Computed values

rock-salt indium nitride, (110)-plane biaxial strain: -0.8%
functional: GGA-PBEsol
lowest optical phonon at the zone centre (negative if imaginary): 274.0 cm⁻¹

Ba2HfS2Te2 (space group #139)
functional: GGA-PBEsol
remark: without LO-TO splitting
top optical phonon: 331 cm⁻¹

K2NiF4-type rubidium tetrafluorozincate (space group #139)
functional: GGA-PBEsol
remark: without LO-TO splitting
top optical phonon: 360 cm⁻¹

V2Ni2PtPd (space group Pmm2), -0.5% biaxial strain in the (100) plane
functional: r2SCAN+SOC
volume: 12.7 Å³ per atom

Ba6ZrSe5O3 (space group Fmm2)
functional: GGA-PBEsol
energy of formation: -2.20 eV per atom

D022 vanadium trialuminide (space group #139), (110)-plane biaxial strain: +1%
functional: HISS
volume: 14.4 Å³ per atom

Ta2AgBr12 (space group P-1)
functional: HSE06+D3(BJ)
calculated band gap: 0.00 eV

NiPtF6 (space group #148), (10-10)-plane biaxial strain: -0.75%
functional: r²SCAN
remark: without LO-TO splitting
top optical phonon: 589 cm⁻¹

ScAsO4 (space group Cmmm)
functional: PET-OMAD-S (machine-learned potential)
lowest optical phonon at the zone centre (negative if imaginary): 121.7 cm⁻¹
mean lattice thermal conductivity at 300 K: 24.03 W/(m K)
mean lattice thermal conductivity at 300 K with a single isotope of each element: 24.06 W/(m K)

LaYIn2S6 (space group #31)
functional: r2SCAN+SOC
remark: doubtful: the cell and its end members may not have kept one structure
energy of mixing from YInS3 and LaInS3 in the Pnma structure: 2.036 meV/atom

TaTiW2 (space group P2/m)
functional: GGA-PBEsol
density of states within about 0.2 eV of the Fermi level: 1.123 states/eV per atom
mean Fermi velocity: 3.917 10⁵ m/s
shear modulus (Hill average): 75.87 GPa
Young's modulus (Hill average): 205.5 GPa
Drude plasma energy (mean over directions): 6.597 eV
resistivity times mean free path, ρλ (mean over directions): 6.145 10⁻¹⁶ Ω m²

Mg3Au4Sn (space group Im-3m)
functional: GGA-PBEsol
lowest optical phonon at the zone centre (negative if imaginary): 13.73 cm⁻¹

LaRu2GeAs (space group #107)
functional: GGA-PBEsol
lowest optical phonon at the zone centre (negative if imaginary): 110.3 cm⁻¹
resistivity from phonons at 300 K (in the basal plane): 42.61 μΩ cm
resistivity from phonons at 300 K (along c): 12.96 μΩ cm
electron-phonon coupling constant λ: 0.327
electrons' mean free path at 300 K: 7.194 nm

Ta6O (space group #12), (001) in-plane biaxial strain of +2.4%, no out-of-plane cell relaxation
functional: GGA-PBEsol
remark: without LO-TO splitting
top optical phonon: 607 cm⁻¹

MnGaSi (space group #139)
functional: r²SCAN
volume: 13.2 Å³ per atom

VSnS2Se2 (space group P-3m1), +1% biaxial strain in the (0001) plane
functional: rVV10
net moment: 0.17 μB per atom